With DD-RSH-CAM, we obtain for B at an interstitial site in B-ditantalum pentoxide (space group No. 15) (remark: this charge state isn't settled) a distance from the B atom to its nearest neighbour, O (charge -1) of 1.40 Å.

Calculations on the gas-phase reaction Zn(nacnac)2 → Zn(nacnac) + nacnac (nacnac: N,N'-dimethyl-2,4-pentanediiminato) with a collision-limit estimate on ωB97M-V//PBE0-D3(BJ) (remark: not checked against measurements) yield a log10 of an upper bound on the high-pressure rate constant in s⁻¹ (200 °C) of -23.1, a log10 of an upper bound on the high-pressure rate constant in s⁻¹ (300 °C) of -15.3 and a log10 of an upper bound on the high-pressure rate constant in s⁻¹ (400 °C) of -9.8.

Calculations on a full inhibitor layer of (3-aminopropyl)triethoxysilane (bound by APTES → SiC7H18NO2* + C2H5O*) on bare W(110) (1.48 nm² cell, 1.3 molecules per nm²) with r2SCAN+rVV10 yield a diameter of the widest opening once the most weakly held molecule is removed of 5.9 Å, a fraction of the surface covered by the molecules' van der Waals spheres of 0.91, a diameter of the widest opening of 1.2 Å and a mean height of the molecules' top atoms above the surface of 5.8 Å.

With LAK on r2SCAN geometries, we obtain for an O atom (bonded to 3 In and 1 Ga; 2.81 Å from the defect) at an O vacancy holding one H (charge +1; as H on metal; the missing O was bonded to 1 In and 2 Ga; nearest metals Ga at 1.8 Å, Ga at 2.2 Å, In at 2.3 Å, In at 3.2 Å and Ga at 3.2 Å) in amorphous In-Ga oxide (In:Ga = 3:1) (remark: such values missed their lab check; a learned potential made the glass; the sign means little, as η is near 1) a quadrupole coupling C_Q of ¹⁷O of 2.22 MHz.

With DD-r2SCAN, we obtain for Re substituting for Zr in monoclinic zirconium(IV) oxide (space group No. 14) (total magnetic moment 2 μB for q = +1 and 3 μB for q = 0) (remark: a lower electronic state was found; the host also self-traps holes; such barriers missed their lab check, and real ones can be far lower) a Marcus capture barrier (hole capture at charge 0) of 0.44 eV.

Calculations on an O atom (neighbours Ga at 1.91 Å (which has 4 O), Zn at 1.98 Å (4 O), Zn at 2.06 Å (4 O), In at 2.27 Å (5 O); 2.33 Å from the defect) at an O vacancy (charge +2; the missing O was bonded to 1 Ga and 2 Zn; nearest metals Zn at 2.2 Å, Ga at 2.3 Å, Zn at 2.5 Å, Zn at 3.1 Å and Ga at 3.7 Å) in low-density non-crystalline InGaZnO₄ (mass density 5.53 g/cm³) with LAK on r2SCAN geometries (remark: such values missed their lab check; a learned potential made the glass; the sign means little, as η is near 1) yield a quadrupole coupling C_Q of ¹⁷O of -1.59 MHz and a field-gradient asymmetry η of 0.96.

Calculations on Si migration by the vacancy mechanism in HfN (space group Fm-3m) (on Hf's site, paired with a vacancy of Hf) with r²SCAN yield a Bader charge of Si (at the transition state) of 3.08 e, a magnetic moment of Si (at the transition state) of 0.0 μB, a relaxation volume (at the transition state) of 1.4 Å³ and a shortest Si-N distance (at the transition state) of 1.71 Å.

Calculations on a w-AlN(0001) capacitor with SrO-terminated SrVO₃(001) electrodes under short-circuit boundary conditions (8 cation planes thick, cubic perovskite SrVO3 strained to fit the film, single domain) with HSE06 band edges on the r2SCAN+rVV10 line-up (remark: this method missed its lab check; an electrode reconstructed; an interface reacted; sensitive to spin; a band edge is near the Fermi level in r2SCAN+rVV10, so carriers may spill into the film) yield an electron barrier (interface that the polarization points away from) of 4.69 eV, an electron barrier (interface that the polarization points toward) of 0.27 eV, a hole barrier (interface that the polarization points away from) of 0.82 eV and a hole barrier (interface that the polarization points toward) of 5.24 eV.

Calculations on MoO2F2 adsorbed on Mo(111) with r2SCAN+rVV10//rev-vdW-DF2 (remark: the same calculation in rev-vdW-DF2 missed its lab check on binding energies) yield a harmonic free energy of adsorption at 10 Pa (200 °C) of -4.76 eV, a harmonic free energy of adsorption at 10 Pa (300 °C) of -4.47 eV and a harmonic free energy of adsorption at 10 Pa (400 °C) of -4.18 eV.

With HSE06, we obtain for P substituting for O in alpha-quartz silicon(IV) oxide (space group No. 154) (energetically preferred configuration in each charge state) (remark: the supercell may bias an open shell's anisotropy; not checked against measurements) a change in formation energy at a hydrostatic volume change of -1.5% (charge 0) of 74 meV, a change in formation energy at a hydrostatic volume change of +1.5% (charge 0) of -68 meV, a change in formation energy at -2% biaxial strain in the (001) plane (charge 0) of 202 meV, a change in formation energy at +2% biaxial strain in the (001) plane (charge 0) of -168 meV, a change in formation energy at -1% strain under uniaxial stress along [100] in the most favourable orientation (charge 0) of 28 meV and a change in formation energy at +1% strain under uniaxial stress along [100] in the most favourable orientation (charge 0) of -77 meV.

With PBEsol on rescaled r2SCAN geometries, we obtain for Ta (space group Im-3m) (remark: not checked against measurements) a bulk ballistic conductance per area at 300 K (along [100]) of 1.85 ×10¹⁵ S/m².

With r2SCAN-D4//ωB97X-D3(BJ), we obtain for the gas-phase ion-pair formation e⁻ + EtCOOH → CH3CH2CO⁺ + OH⁻ + e⁻ (parent molecule: propionic acid) (remark: not checked against measurements) a thermochemical threshold energy at 0 K of 9.77 eV.

With TASK on r2SCAN geometries, we obtain for crystalline Si₃Ge (P-4m2) with 7.5×10²⁰ cm⁻³ of Al impurities at 2.08% Si-site occupancy (ordered alloy, periodic array of neutral dopants, site beside 2 Si and 2 Ge, at the undoped r2SCAN lattice, site symmetry mm2, no spin-orbit coupling) (remark: not checked against measurements; another form is close in energy, and other methods may prefer it) a Fermi level below the valence band edge of 0.297 eV and a Fermi level below the conduction band edge of 1.003 eV.

Calculations on an unsupported 6-cation-layer slab model of the brookite TiO₂ (100) surface (top and bottom surfaces each with 1 HCl added per 28 Å², Miller indices of the 9.2 × 5.4 × 5.1 Å cell) with PBEsol on r2SCAN+rVV10 geometries (remark: not checked against measurements; these methods wrongly put other TiO2 phases below rutile) yield an energy relative to the bulk rutile (P42/mnm) phase and free HCl at 0 K of 54.1 meV per cation and an energy of the crystal that it was cut from relative to the bulk rutile (P42/mnm) phase of -41.9 meV per cation.

Calculations on thermal ALD of Rh on Rh(111) using RhCl₃ and B₂H₆ (doses: 10 Pa for 2 s then 100 Pa for 10 s, with 5 s purges) with a mean-field microkinetic model on optB88-vdW//rev-vdW-DF2 (worse than guessing on published processes) (remark: this model missed its lab check; saturation is unsure, as dense layers rebuild the surface; unlimited, CVD-like growth from an endless supply of gas) yield a net Rh growth per cycle (400 °C) of 80 atoms/nm².

With rev-vdW-DF2 with spin-orbit coupling, we obtain for WSe₂ (6 layers, stacked AbA BcB CaC AbA BcB CaC) (atomic planes listed from the bottom, A/B/C for anions and a/b/c for cations) (remark: not checked against measurements) a valence band maximum relative to the vacuum above (at K) of -5.085 eV, a share of the valence band maximum on layer 1 from the bottom of 0.00 %, a share of the valence band maximum on layer 2 from the bottom of 0.00 %, a share of the valence band maximum on layer 3 from the bottom of 0.00 %, a share of the valence band maximum on layer 4 from the bottom of 0.00 % and a share of the valence band maximum on layer 5 from the bottom of 1 %.